{"compound": "tausonite (strontium titanate)", "system": "Al incorporated on the Sr sublattice (Al_Sr)", "method": "DD-RSH-CAM", "shortest Al–O bond length, q = +1 [Å]": 1.81, "off-center displacement of Al (charge state +1) [Å]": 1.17, "shortest Al–O bond length, q = 0 [Å]": 1.82, "off-center displacement of Al (charge state 0) [Å]": 1.19}
{"compound": "bixbyite In2O3", "space_group": "Ia-3", "system": "interstitial Al", "method": "DD-RSH-CAM", "shortest Al–O bond length, q = +3 [Å]": 1.71}
{"compound": "cubic Y2O3", "space_group": "Ia-3", "system": "interstitial Al", "method": "DD-RSH-CAM", "shortest Al–O bond length, q = +3 [Å]": 1.73, "shortest Al–O bond length, q = +2 [Å]": 1.72, "shortest Al–O bond length, q = 0 [Å]": 1.84, "shortest Al–O bond length, q = -1 [Å]": 1.80}
{"compound": "magnesium oxide (MgO)", "system": "Al incorporated on the Mg sublattice (Al_Mg)", "method": "DD-RSH-CAM", "shortest Al–O bond length, q = +1 [Å]": 1.96, "off-center displacement of Al (charge state +1) [Å]": 0.00}
{"compound": "bixbyite scandium oxide", "system": "Al incorporated on the Sc sublattice (Al_Sc), on the 8a site with 6 O neighbours at a mean 2.12 Å", "method": "DD-RSH-CAM", "shortest Al–O bond length, q = +2 [Å]": 1.81, "off-center displacement of Al (charge state +2) [Å]": 0.31, "shortest Al–O bond length, q = 0 [Å]": 1.98, "off-center displacement of Al (charge state 0) [Å]": 0.00}
{"compound": "rhombohedral indium gallium zinc oxide (ZnInGaO4)", "space_group": "R3m, rhombohedral", "system": "Al incorporated on the Ga sublattice (Al_Ga)", "method": "r2SCAN meta-GGA", "remark": "this charge state isn't settled", "shortest Al–O bond length, q = +1 [Å]": 1.82, "off-center displacement of Al (charge state +1) [Å]": 0.07}
{"compound": "alpha-quartz GeO2", "space_group": "P3121", "system": "Al on Ge's site", "method": "r2SCAN meta-GGA", "remark": "this charge state isn't settled", "shortest Al–O bond length, q = +3 [Å]": 1.70, "off-center displacement of Al (charge state +3) [Å]": 2.09, "shortest Al–O bond length, q = 0 [Å]": 1.71, "off-center displacement of Al (charge state 0) [Å]": 0.19}